Co3Al2B2 (Cmmm)
functional: BEEF-vdW
remark: doubtful: it includes the strain energy of another functional's geometry
heat of formation: -0.39 eV/atom

ordered ScZr0.25Ti0.75Co2 (Pm-3m)
functional: DFT-PBEsol
bulk modulus K: 149 GPa

ZrSe2Br2 (P-1)
functional: HSE06+D3
computed E_gap: 2.10 eV

avogadrite (potassium fluoroborate) (Pnma), (010) face, d_slab = 8.2 Å
functional: DFT-r2SCAN
surface energy γ: 0.23 J m-2

CaMnF6 (Fm-3m)
functional: DFT-r2SCAN
magnetization M: 0.38 μB per atom

indium antimonide-IV (Cmcm), substitutional Cu on the In site (site 2 of 2), 1 in every 12 substituted
functional: DFT-PBEsol
substitutional energy: 0.87 eV

TiTaRu2 (Cmmm), neutral Ta vacancy (next to 8 Ru, 4 Ta and 2 Ti), 24-atom cell
functional: r²SCAN+SOC
density of states within about 0.4 eV of the Fermi energy: 0.395 states/eV per atom

chromium oxide trifluoride (P4_1), neutral O vacancy, 40-atom host supercell
functional: DFT-HSE06
average outward displacement of the defect's nearest neighbors: 0.645 Å
maximum atomic displacement in the host lattice: 0.648 Å

Sn2Si2CGe3 (Cmm2)
functional: rMS-RPBEl
density of states within about 0.4 eV of the Fermi energy: 0.043 states/eV per atom

(110) Mn2FeSn surface (F-43m), d_slab = 8.4 Å
functional: DFT-r2SCAN
surface energy γ: 0.82 J m-2

CaCoSi (P4/nmm), Rh substituting for Co, 1 in 8
functional: DFT-HSE06
density of states within about 0.4 eV of the Fermi energy: 0.364 states/eV per atom

TiV3Ru2Si4 (Amm2)
functional: DFT-r2SCAN
density of states within about 0.4 eV of the Fermi energy: 0.871 states/eV per atom

(10-10) YPd2Sb surface (P6_3/mmc), d_slab = 11.7 Å
functional: DFT-r2SCAN
average nearest-neighbor distance ⟨dNN⟩: 2.727 Å
film thickness measured between the outermost atomic centers: 10.06 Å
minimum atomic pair distance r_min: 2.622 Å

Zr5NiSb3 (P6_3/mcm), substitutional Ta on the Zr site (8-fold site), 1 in every 20 substituted
functional: DFT-PBEsol
density of states within about 0.4 eV of the Fermi energy: 0.645 states/eV per atom

(11-20) Sr2BiI surface (R-3m), d_slab = 4.9 Å
functional: DFT-r2SCAN
conduction band minimum below the vacuum level: 2.43 eV

ordered Hg0.5Zn0.5Te (P1), substitutional Bi on the Zn site (site 1 of 3), 1 in every 6 substituted
functional: DFT-r2SCAN
remark: doubtful
substitutional energy: 1.99 eV

(100) RbMgBi surface (P4/nmm), d_slab = 12.4 Å
functional: DFT-HSE06
conduction band minimum below the vacuum level: 2.81 eV

CaMg4Ag2 (P4_2/mnm)
functional: DFT-PBEsol
bulk modulus K: 46 GPa

Na2LaYTeS3 (Pm)
functional: optB88-vdW
remark: doubtful
mh* (harmonic average over directions): 0.646 mₑ

Mo2Si5C7 (R3m)
functional: DFT-r2SCAN
heat of formation: -0.07 eV/atom

PdNiGa (P4/nmm), Zn substituting for Ga, 1 in 8
functional: r²SCAN+SOC
density of states within about 0.4 eV of the Fermi energy: 0.616 states/eV per atom

Sc5InN6 (P2/m), substitutional Sn on the Sc site (site 3 of 3), 1 in every 10 substituted
functional: DFT-r2SCAN
substitutional energy: 5.59 eV

ZnIrF6 (R-3), neutral antisite Zn on the Ir sublattice, vs. pure elements, 32 atoms/cell
functional: SOGGA
remark: doubtful: it includes the strain energy of another functional's geometry
formation energy E_f: -1.70 eV

V2MoMn (Fm-3m), Ti substituting for V, 25% Ti
functional: DFT-r2SCAN
unit cell dimension a: 5.969 Å
mean distance between the dopant and its 8 nearest neighbours: 2.600 Å
relative variation of the volume per atom: 2.492 %